First-principles data

| crystal | symmetry | case | theory | remark | result |
|---|---|---|---|---|---|
| ZrHfAl4C5 | #160 | neutral carbon-site vacancy (site 5 of 5), 33-atom cell, from the pure elements | PET-MAD-S 1.6 (machine-learned potential) | - | E_f 0.80 eV |
| Fe4TaCa | #216 | neutral iron antisite on the tantalum site, 24-atom cell | GGA-PBEsol | - | average outward displacement of the defect's nearest neighbors -0.002 angstrom; maximum displacement of a host atom from its unrelaxed position 0.111 angstrom |
| Hg2AsI | #160 | tellurium-for-arsenic substitution, 1 in 7 | GGA-PBEsol | - | near-Fermi-level density of states (DOS, window half-width ≈ 0.4 eV) 0.153 states/eV per atom |
| W3GeSi5 | #42 | bismuth-for-silicon substitution (next to 3 Ge, 2 Si and 5 W), 1 in 15 | GGA-PBE | - | substitution energy 4.13 eV |
| GaBP2 | R3m | (11-20) surface, 5.2 Å film | DFT-LDA | - | theoretical electronic band gap 0.53 eV |
| Mo3W2N5 | #187 | neutral molybdenum-site vacancy (site 1 of 2), 40-atom cell, from the pure elements | SevenNet-l3i5 (machine-learned potential) | - | E_f 0.25 eV |
| silver sulphide (0 1 0) surface | #63 | 13.9 Å film | vdW-DF-cx | doubtful: it includes the strain energy of another functional's geometry | surface energy γ 0.42 J m-2 |
| ZrMo3Se3Te5 | Pm | - | vdW-DF-C09 | doubtful: it includes the strain energy of another functional's geometry | formation energy from the elements -0.41 eV per atom |
| LaZnO2 | P4/mmm | - | MS2 | - | theoretical electronic band gap 0.00 eV |
| SiGe (0 1 0) surface | #40 | 5.5 Å film, hydrogen-capped | GGA-PBEsol | - | ionization potential 5.20 eV |
| NbTaLiNaO6 | #146 | neutral niobium-site vacancy, 40-atom cell, from the pure elements | GGA-PBE | - | E_f 16.98 eV |
| SnTiS4 (1 1 0) surface | #74 | 5.1 Å film | GGA-PBE | - | average nearest-neighbor distance 2.366 angstrom; film thickness (nucleus to nucleus) 3.383 angstrom; smallest interatomic separation 2.272 angstrom |